First-principles data

| Compound | Symmetry | System | Method | Remark | Result |
|---|---|---|---|---|---|
| transition state of the gas-phase reaction RuCp2 + Si(NH2)(OSiH3)3 → Ru(NH2)Cp + Si(OSiH3)3(cyclo[CHCHCHCHCH]) | - | singlet path, step 2 of 2; second reactant: a molecular model of an amino group on oxide; surface modeled: silicon oxynitride | ωB97X-D3(BJ) | another of the model's groups binds in the highest saddle, which may lie too low | Ru-C internuclear distance for the bond broken in going from reactants to products 2.17 Å; Mayer bond index of the Ru-C bond that the reaction cleaves 1.22; Si-N internuclear distance for the bond broken in going from reactants to products 2.87 Å; Mayer bond index of the Si-N bond that the reaction cleaves 0.05; d(Ru–N) for the bond formed by the reaction 2.07 Å; Mayer bond order for the ruthenium–nitrogen bond established in the course of the reaction 0.66 |
| HfSiO4 | I41/amd | F on O's site next to Ti on Hf's site, charge -1, spin 1, about Cs symmetry, nucleus: O with 1 Si at 1.60 Å, 1 Ti at 2.11 Å and 1 Hf at 2.13 Å, 2.11 Å from the atom with the most spin | PBEsol on HSE06 geometries | - | isotropic part of the ¹⁷O hyperfine tensor 6.43 MHz; electron–nuclear dipolar coupling constant T for ¹⁷O (A∥ = A_iso + 2T) -0.03 MHz; ¹⁷O quadrupolar coupling constant C_Q -2.30 MHz; ∫(ρ↑ − ρ↓) dV over the atom's Voronoi cell 0.042 electrons |
| zircon (ZrSiO4) | - | He hopping between interstitial positions, path: the lowest for long-range travel along one line, charge 0 | DFT (PBEsol) | not checked against measurements | migration energy barrier 0.05 eV; pressure derivative of the migration barrier, dE_m/dP 0.2 Å^3; strain derivative of the migration barrier for biaxial strain in the (001) plane (tensile positive) -10 meV/%; change in migration barrier per unit tensile strain, uniaxial stress along [100] -5 meV/% |
| missing As atom near the interface of Al2O3 on In0.5Ga0.5As(001) terminated by cations | - | 4.9 Å into the In0.5Ga0.5As from interface 1, the upper cation-terminated (001) face of In0.5Ga0.5As against Al2O3, at a site bonded to 2 Ga + 2 In | TASK | one site in one model; includes a wider rearrangement of the stack; not converged with the cell's size; the same calculation in HSE06 missed its lab check | effective Hubbard correlation energy U of the defect at charge +2 -0.48 eV; effective Hubbard correlation energy U of the defect at charge +1 1.53 eV; effective Hubbard correlation energy U of the defect at charge 0 -0.23 eV; effective Hubbard correlation energy U of the defect at charge -1 0.56 eV |
| a regular O atom near the interface of amorphous Al2O3 on SnO(001) | - | 2.7 Å into the amorphous Al2O3 from interface 1, total charge +1, reaction: O-H → H on another O, sought towards the channel's middle | r2SCAN+rVV10 + harmonic transition-state theory | one path at one site in one model; only H's modes are counted; no tunnelling; not checked against measurements | forward-rate isotope ratio, H over D, at T = 125 °C 3.6; forward-rate isotope ratio, H over D, at T = 400 °C 2.3; factor by which the reverse reaction is faster with hydrogen than with deuterium at 125 °C 3.0; factor by which the reverse reaction is faster with hydrogen than with deuterium at 400 °C 2.1 |
| zinc-blende ZnS | F-43m | Al on Zn's site next to Al on Zn's site, in its lowest form at each charge | DD-r2SCAN | the pair may not be bound; not checked against measurements | (2+/0) thermodynamic transition level above the valence band edge 3.30 eV; pressure dependence of the (+2/0) level above E_V, d(E_T − E_V)/dP -19 meV/GPa; pressure coefficient of E_C − ε(+2/0) 80 meV/GPa |
| cubic trinickel aluminide | Pm-3m, cubic | V_Ni–S complex | r2SCAN+rVV10 on rescaled r2SCAN geometries | not checked against measurements; run without spin, though r2SCAN would give the crystal moments | log₁₀(N_vac/N_host) for a trapped S fraction of 0.5 at T = 100 °C -39.8; log₁₀(N_vac/N_host) for a trapped S fraction of 0.5 at T = 400 °C -23.0; log₁₀(N_vac/N_host) for a trapped S fraction of 0.5 at T = 800 °C -15.2 |
| a-SiO2 with 4.1 surface OH sites per nm² | - | band of the antisymmetric deformation of CH3 bonded to Si (4 modes per cell) at the reacting site after the step O-H* + SiMe3(OEt) → O-SiMe2(OEt)* + CH4, 1.5 nm² cell | rev-vdW-DF2 | such values missed their lab check in r2SCAN+rVV10; one small patch, and a learned potential made the glass; the product may have lower forms | intensity-weighted centroid of the harmonic frequencies 1405 cm^-1 |